Calculated properties

rhombohedral Ta3MoVSe10 (space group R3m); r2SCAN+rVV10 (remark: doubtful); spin polarisation of the electronic states near the Fermi level -10.63 %
orthorhombic Y2PdCuAl4 (space group Amm2), Zn substituting for Al (12-fold site), 1/16 substitution; r2SCAN; density of electronic states g(E) within roughly 0.4 eV on either side of the Fermi level 0.334 states/eV per atom
tetragonal Mn2Co4ZnIn (space group P4/mmm); PBEsol+DMFT; computed E_gap 0.0 eV
trigonal BaSbAsO6 (space group P312), neutral O vacancy, 27-atom cell, μ_i = μ_i(pure element); SevenNet-l3i5+D3(BJ) (machine-learned potential); defect formation enthalpy ΔH_f 3.2 eV
hexagonal YHBrI (space group P6_3mc), nanosheet, 1-layer; PET-OMat-S+D3(BJ) (machine-learned potential); heat of formation -1.6 eV per atom
orthorhombic Ti6Nb3Fe2Co (space group Cmmm); PET-OMat-S (machine-learned potential); volume per atom 15 Å3/atom
tetragonal AgIn4 (space group I4/mmm); PBEsol; lowest optical-branch frequency at the BZ center (negative for an imaginary mode) 18.42 cm^-1
tetragonal VCr3 (space group P4/mmm), neutral Cr vacancy (next to 8 Cr), Cr-rich limit, 32-atom supercell; PBEsol; defect formation enthalpy ΔH_f 4.0 eV
orthorhombic In3B2PAs4 (space group Imm2), (100) face, 3.8 Å slab; HSE06; computed E_gap 0.8 eV
tetragonal LaAuIn5 (space group P4/mmm); r2SCAN+SOC; density of electronic states g(E) within roughly 0.4 eV on either side of the Fermi level 0.413 states/eV per atom
monoclinic Hg2Mg2Zn2SSe5 (space group Cm); PET-OMAD-S (machine-learned potential); bulk elastic modulus 53 GPa
tetragonal ZrTi3Ge2 (space group I4mm); PET-MAD-S 1.6 (machine-learned potential); heat of formation -0.7 eV per atom
Co4Pt2Cu (space group R-3m), (11-20) surface, 5.2 Å film; optB88-vdW; electron work function 4.6 eV
rhombohedral PdAu2Zn2 (space group R-3m), neutral Au vacancy, simulation box of 35 atoms; HSE06; density of electronic states g(E) within roughly 0.4 eV on either side of the Fermi level 0.206 states/eV per atom
CaCrMoO6 (space group Cm); r2SCAN; density of electronic states g(E) within roughly 0.4 eV on either side of the Fermi level 0.244 states/eV per atom; spin polarisation of the electronic states near the Fermi level 96.32 %; largest local spin magnetic moment μ_spin 1.664 μB
tetragonal Ba2MnO4 (space group I4/mmm), (001) face, 13.1 Å slab; PBEsol (remark: not the ground state); magnetization M 0.4 Bohr magnetons per atom
Sn3GeSi10 (space group Cm), neutral H interstitial, 42-atom cell, from the pure elements; PBEsol; defect formation enthalpy ΔH_f 0.5 eV
tetragonal SrCaO2 (space group P4/mmm); r2SCAN; unit-cell parameter a 3.534 Å; length of lattice vector c 4.993 Å
orthorhombic Ag2HgSI2 (space group Cmc2_1); vdW-DF3-opt2; computed smallest direct gap 1.172 eV
tetragonal SmRu2Si2 (space group I4/mmm), (100) face, 4.2 Å slab; PBEsol; density of electronic states g(E) within roughly 0.2 eV on either side of the Fermi level 2.324 states/eV per atom; spin polarisation of the electronic states near the Fermi level 70.01 %; largest local spin magnetic moment μ_spin 5.427 μB
trigonal Mo2STe3 (space group P3m1), neutral Te vacancy (site 4 of 6), simulation box of 36 atoms; r2SCAN+rVV10; average outward breathing displacement of the defect's nearest neighbours 0.158 Å; maximum host-atom displacement Δr_max 0.270 Å
monoclinic Cd3Hg2Se2Te3 (space group Cm), neutral Cd vacancy (next to 1 Se and 3 Te), 30-atom cell, μ_i = μ_i(pure element); MS-B86bl (remark: doubtful: it includes the strain energy of another functional's geometry); defect formation enthalpy ΔH_f 2.4 eV
trigonal BaInTeO6 (space group P312), (11-20) face, 5.5 Å slab; MS0; electron work function 7.2 eV
SiSSe (space group C2/m), As substituting for S, 6.25% As; HISS; computed max. energy gap near E_F 2.132 eV; computed energy separation between the highest filled and lowest empty states 2.132 eV; net magnetic moment of the simulation cell (spin only) 1 μB; largest local spin magnetic moment μ_spin 0.407 μB
Mn3Ge (space group Pm-3m), (311) surface, 6.5 Å film; r2SCAN (remark: doubtful); electron work function 3.9 eV
cubic Fr2TaCl6 (space group Fm-3m), (111) face, 12.0 Å slab; r2SCAN+SOC; electron work function 3.2 eV
rhombohedral MnZnCr3AlSe8 (space group R3m); HSE06; volume per atom 21 Å3/atom
Ca4La2As3O2 (space group I4/mmm), (101) surface, 8.9 Å film; SevenNet-0 (machine-learned potential); surface energy γ 0.5 J m-2
orthorhombic TiRhPdCu (space group Pmmm), Ta substituting for Ti, 1/8 substitution; HSE06; energy of substitution 1.1 eV
tetragonal Ti4In2C (space group I4_1/amd), (001) face, 12.7 Å slab; r2SCAN+rVV10; surface energy γ 1.4 J m-2
rhombohedral Ti2VMoC4 (space group R3m), (11-20) face, 6.0 Å slab; HSE12s; electron work function 4.0 eV
Ag5Se (space group P-62m), neutral Se vacancy, 36-atom cell; PBEsol; density of electronic states g(E) within roughly 0.4 eV on either side of the Fermi level 0.211 states/eV per atom